Computed values

| compound | system | functional | remark | energy change on dissociation at 0 K [eV] |
|---|---|---|---|---|
| gas-phase dissociation BeMe⁺ → Be⁺ + CH3 | - | ωB97M-V//ωB97X-D3(BJ) | not checked against measurements | 3.51 |
| gas-phase dissociation Sb(vinyl)Cl2⁻ → Sb(vinyl)Cl⁻ + Cl | - | ωB97M-V//ωB97X-D3(BJ) | not checked against measurements | 3.50 |
| gas-phase elimination of atomic chlorine from ZrCl2⁺ yielding ZrCl⁺ | - | ωB97M-V//ωB97X-D3(BJ) | not checked against measurements | 4.68 |
| the gas-phase dissociation ZnCl2(AsH3)⁺ (in loosely held pieces) → ZnCl(AsH3) + Cl⁺ | - | ωB97M-V//ωB97X-D3(BJ) | not checked against measurements; DFT may falsely share the charge between the ion's pieces | 8.08 |
| gas-phase dissociation Mo(NtBu)2Cl2⁻ → Mo(NtBu)2Cl⁻ + Cl | - | ωB97M-V//ωB97X-D3(BJ) | not checked against measurements; far from the other functionals | 4.17 |
| the gas-phase dissociation CHF2CHF⁺ → CHF=CHF + F⁺ | parent molecule: 1,2,2-trifluoroethyl radical | ωB97M-V//ωB97X-D3(BJ) | not checked against measurements | 10.67 |
| gas-phase dissociation GaCl3(PMe3)⁺ → GaCl2(PMe3) + Cl⁺ | - | ωB97M-V//ωB97X-D3(BJ) | not checked against measurements | 8.37 |
| gas-phase dissociation Ti(vinyl)Cl3⁻ → TiCl3⁻ + C2H3 | - | ωB97M-V//ωB97X-D3(BJ) | not checked against measurements; unsure, as CCSD(T) disagrees | 2.82 |